We ran r2SCAN+rVV10 on a short-circuited W(110)/wurtzite Al0.67Sc0.33N(0001)/W(110) capacitor (8 cation planes thick, ordered alloy with zigzag chains of the rarer cation, bcc W strained to fit the film, abrupt single-domain model, with 1 N added for each outermost cation at its top interface, polarized toward the top interface, at the interface that the polarization points away from) (remark: not checked against measurements) and found that its interfacial N–W contact density (N in the film, W in the electrode) is 18.1 per nm², its smallest interatomic separation between film-side N and electrode-side W is 2.05 Å, its mean interfacial bond length between film N and electrode W is 2.31 Å, its interfacial Al–W contact density (Al in the film, W in the electrode) is 18.1 per nm², its smallest interatomic separation between film-side Al and electrode-side W is 2.68 Å and its mean interfacial bond length between film Al and electrode W is 3.05 Å.

We ran DFT-r2SCAN on an In atom (bonded to 5 O; 3.64 Å from the defect) at interstitial H (charge +1; as a hydroxyl; nearest metals Zn at 2.3 Å, Zn at 2.4 Å, Zn at 2.5 Å, Ga at 2.6 Å and In at 2.9 Å) in amorphous phase of InGaZnO4 (3 K/ps quench) (remark: not checked against measurements; a learned potential made the glass; includes a lasting rearrangement of the glass; without the cell's charged background, about 0.2 eV higher per unit of positive charge; with the core hole its sign may differ) and found that its In 1s binding energy shift in the initial-state approximation, relative to the In mean in the pristine film is 0.00 eV and its initial-state In 1s core-level binding energy shift relative to the same atom in the defect-free structure is 0.00 eV.

We ran rev-vdW-DF2 on Cu(P(CH3)3)(acac) adsorbed on Al-terminated θ-CuAl2(001) precovered with 5.5 C2H5 per nm² (1.83 nm² cell, acac: acetylacetonate) (remark: this method missed its lab check on clean surfaces; the surface itself rearranges; an adsorbed state may be short-lived; it may split as it lands; a bond is so stretched that an adsorbate may be little more than its pieces; the clean surface was searched harder than the layer; it binds differently on the clean surface) and found that its change in adsorption energy relative to the clean surface (positive = weaker binding) is 2.92 eV.

When a hydroxyl's O at interstitial H (charge +1) in amorphous In-Zn oxide (In:Zn = 2:1) is calculated with r2SCAN with a full core hole (remark: such values missed their lab check; a learned potential made the glass; some sites aren't minima in HSE06; some sites include a lasting rearrangement of the glass), the site-to-site variation (1σ) in the O K-edge XAS centroid energy across 32 sites is 0.23 eV, the normalized first moment of the O K-edge absorption spectrum over 528–548 eV (1 eV broadening, calibrated to the measured ZnO peak, 5-site average for O bound to 2 In) is 539.32 eV, the site-averaged O K-edge NEXAFS centroid for the 10 atoms with a first coordination shell of 2 In and 1 Zn (528–548 eV window, 1 eV broadening, calibrated to the experimental peak position of ZnO) is 539.35 eV, the normalized first moment of the O K-edge absorption spectrum over 528–548 eV (1 eV broadening, calibrated to the measured ZnO peak, 10-site average for O bound to 3 In) is 539.23 eV, the site-averaged O K-edge NEXAFS centroid for the 3 atoms with a first coordination shell of 1 In and 1 Zn (528–548 eV window, 1 eV broadening, calibrated to the experimental peak position of ZnO) is 539.12 eV and the site-averaged O K-edge NEXAFS centroid for the 4 atoms with a first coordination shell of 1 In and 2 Zn (528–548 eV window, 1 eV broadening, calibrated to the experimental peak position of ZnO) is 539.19 eV.

We ran RPBE//r2SCAN+rVV10 on the reaction Li(dmae)* → Li vacancy + Li(dmae)(g) (dmae = 2-dimethylaminoethoxide) at a top Li atom (originally bonded to 5 F) on (100) LiF (1.18 nm² cell) (remark: not checked against measurements) and found that its energy to desorb the etch product is 2.21 eV.

We ran DFT-PBEsol on the band of the antisymmetric Hf-N stretch of N bonded to two C and Hf (mixed with the rock of CH3 bonded to N; symmetric N-C stretch of CH3 bonded to N; one mode per cell) at the reacting site after the step O-H* + HfCp(NMe2)3 → O-Hf(NMe2)3* + CpH on (101) surface of α-cristobalite SiO2 with 4.9 Q³ silanols/nm² (1.6 nm² cell) (remark: not checked against measurements; the product may have lower forms; rough, from few k-points) and found that its IR band intensity per simulation cell (sum over both field directions parallel to the surface) is 43 km/mol.

We ran RPBE on copper diffusion along the coincidence-site-lattice interface between aluminum (111) and titanium-terminated TiN(111) (matched at 13:12 surface cells, rotated by 16.1°, TiN strained by -1.7% and -1.7%) (remark: the same calculation in r2SCAN missed its lab check; an idealized interface) and found that its E_seg relative to the most stable bulk Al site (negative = bound) is -0.13 eV.

We ran rev-vdW-DF2 on Ni(CH2CHCH2)2 adsorbed on Ni/Si-terminated NiSi(010) (axes b < a < c) (remark: some starts fell apart, so it may be short-lived) and found that its shortest interfacial Ni–Si bond, adsorbate Ni to surface Si is 2.16 Å, its nearest-neighbour distance from adsorbate Ni to surface Ni is 2.44 Å, its shortest interfacial C–Si bond, adsorbate C to surface Si is 1.94 Å, its max. Ni-C bond length (adsorbate) is 2.08 Å and its maximum C–C bond distance in the adsorbate is 1.54 Å.

When an O atom (bonded to 2 In and 1 Zn; to 3 In and 1 Zn without the defect; 3.49 Å from the defect) at an O vacancy (charge 0; the missing O was bonded to 3 In and 1 Zn; nearest metals In at 2.1 Å, Zn at 2.1 Å, In at 2.1 Å, In at 2.4 Å and In at 3.8 Å) in amorphous ternary oxide containing indium and zinc in a mole ratio of 5 to 1 is calculated with DFT-r2SCAN (remark: not checked against measurements; a learned potential made the glass; it may ionize in a larger cell; with the core hole its sign may differ), the O 1s binding energy shift in the initial-state approximation, relative to the O mean in the pristine film is -0.02 eV and the initial-state O 1s core-level binding energy shift relative to the same atom in the defect-free structure is -0.12 eV.

We ran HSE06 (partly with r2SCAN force constants) + T-matrix on a Cr interstitial in cubic BAs (No. 216) (neutral) (remark: not checked against measurements; from a small supercell, whose images affect the defect strongly) and found that its lowest resonance frequency of phonon scattering from scattering phase shifts, sharp and broad resonances alike is 8.0 THz.

We ran r2SCAN-D4/SMD//B3LYP-D4 with no outer waters and a literature proton hydration energy on H⁺ release from aqueous [Fe(C3H3O4)(H2O)5]⁺ with elimination of H2O to form dissolved [Fe(C3H2O4)(H2O)4] (ligand, in any protonation state: malonate) (remark: the same calculation in ωB97M-V/SMD missed its lab check; the method's mean absolute error on like measurements is 4.0 log units) and found that its pK_a at 25 °C is 1.8.

We ran harmonic transition-state theory on r2SCAN+rVV10//rev-vdW-DF2 on the reaction Ru(CH2CHCHCH2)(PhEt)* → Ru(cyclo[C(CH2CH2)CHCHCHCHCH])(CH2CHCHCH2)* + H* on Ru(10-15) precovered with 5.9 O per nm² (1.69 nm² cell, PhEt: ethylbenzene) (remark: the same calculation in rev-vdW-DF2 missed its lab check on clean surfaces' barriers; the layer rearranges into a higher form than its reference, and a lower one may exist; the search may have missed a lower arrangement of the layer; may be too fast, as any rise to the separated fragments isn't counted) and found that its log₁₀ of the forward rate constant kf (s⁻¹) at 200 °C is 5.9, its log₁₀ of the forward rate constant kf (s⁻¹) at 300 °C is 6.8, its log₁₀ of the forward rate constant kf (s⁻¹) at 400 °C is 7.5 and its log₁₀ of the reaction probability per gas-surface collision at 300 °C, without blocking by the layer is 0.0.

When Rh on Ti's site in rutile TiO2 (P42/mnm) (charge 0, spin 1/2, about C2h symmetry, nucleus: Ti with 6 O at 1.92 to 1.99 Å, 3.58 Å from the atom with the most spin, mean of 4 alike) is calculated with r2SCAN on HSE06 geometries, the spin density integrated over the atom's Voronoi cell is 0.001 electrons.

When the gas-phase insertion Si(CH3)3(N(CH3)2) + GeH2 → CH3GeH2Si(CH3)2N(CH3)CH3 is calculated with PBE0-D3(BJ)//ωB97X-D3(BJ), the enthalpy change of the reaction at 298 K is -166.6 kJ/mol.

We ran rev-vdW-DF2 on the reaction CoH(PF3)4* → CoH(PF3)3* + PF3* on Co/Si-terminated CoSi(100) precovered with 5.1 CH3 per nm² (1.56 nm² cell) (remark: this method missed its lab check on clean surfaces' barriers; it may split as it lands; only an estimate, as no saddle converged) and found that its Ea from the adsorbed reactant is 1.31 eV.

When the mean spectrum of 8 random O atoms in amorphous ternary oxide containing gallium and zinc in a mole ratio of 1 to 5 (defect-free, quenched sample 5, 1 eV broadening, energy scale calibrated to ZnO's measured peak) is calculated with LAK with a full core hole on r2SCAN geometries (remark: not checked against measurements; a learned potential made the glass), the maximum cross-section σ_max of the 1st of 2 O K-edge absorption peaks is 0.94 Mb and the O K-edge XANES peak height (absolute cross section, 2nd of 2 peaks) is 0.93 Mb.